Simulation summary

TaCo₃ in P6₃/mmc, #194
functional: r2SCAN
bulk modulus: 213 GPa

Ta41Si23 in P422
functional: r2SCAN
bulk modulus: 227 GPa

NaGaSnP₂ in R3m, #160, (112̄0) face
functional: r2SCAN+rVV10
ionization potential: 4.39 eV

Li₃Mn₂Al₃O₈ in R3̄m, #166
functional: r2SCAN+U
net moment: 0.00 μB per atom